Simulation summary

NaCaCrCl6 (P-31c, trigonal); r²SCAN+U+rVV10; dNN(Cr–Cl): 2.37 Å; dNN(Ca–Cl): 2.71 Å; dNN(Na–Cl): 2.80 Å
Sc6Rh5Ge (Immm, orthorhombic); r2SCAN; dNN(Sc–Rh): 2.76 Å; dNN(Sc–Ge): 2.82 Å
Nb6AlSb (Pm-3, cubic); r2SCAN; NN Nb–Nb separation: 2.55 Å; dNN(Nb–Al): 2.91 Å; dNN(Nb–Sb): 2.94 Å
Sc2ZrIn (P4/mmm, tetragonal); r2SCAN; NN Sc–Sc separation: 3.19 Å; dNN(Zr–In): 3.19 Å
CsLiB2Br8 (R-3, rhombohedral); r²SCAN+rVV10; dNN(B–Br): 2.02 Å; dNN(Li–Br): 2.78 Å; dNN(Cs–Br): 3.71 Å
Ca2YCu9 (P63/mmc); r2SCAN; NN Cu–Cu separation: 2.49 Å; dNN(Y–Cu): 2.94 Å; dNN(Ca–Cu): 2.97 Å
Fe2Te3S (Pm, monoclinic); r2SCAN; dNN(Fe–S): 2.28 Å; dNN(Fe–Te): 2.68 Å
RbMnUSe3 (Cmcm, orthorhombic); r²SCAN+rVV10; dNN(Mn–Se): 2.48 Å; dNN(U–Se): 2.91 Å; dNN(Rb–Se): 3.43 Å
Al2C (P63/mmc, hexagonal); r2SCAN; dNN(Al–C): 2.07 Å
Mg5MoRh6 (Immm); r2SCAN; dNN(Mo–Rh): 2.58 Å; dNN(Mg–Rh): 2.63 Å
Ba3SnP3 (Pnma, orthorhombic); r²SCAN+rVV10; dNN(Sn–P): 2.59 Å; dNN(Ba–P): 3.13 Å
Ba2Sb2O5 (Pnma, orthorhombic); r2SCAN; dNN(Sb–O): 1.93 Å; dNN(Ba–O): 2.67 Å
Ba2SnBi2 (Cmc21, orthorhombic); r²SCAN+rVV10; dNN(Sn–Bi): 2.93 Å; dNN(Ba–Bi): 3.51 Å
KNa2Ag3Cl6 (C2/m, monoclinic); r²SCAN+rVV10; dNN(Ag–Cl): 2.69 Å; dNN(Na–Cl): 2.77 Å; dNN(K–Cl): 2.96 Å
Hf2Cr4Si5 (Ibam, orthorhombic); r2SCAN; NN Si–Si separation: 2.34 Å; dNN(Cr–Si): 2.39 Å; dNN(Hf–Si): 2.63 Å
C22H32N12O10Zn (P-1, triclinic); r²SCAN+rVV10; dNN(O–H): 0.98 Å; dNN(C–H): 1.08 Å; dNN(C–O): 1.23 Å; NN N–N separation: 1.31 Å; dNN(C–N): 1.33 Å; NN C–C separation: 1.38 Å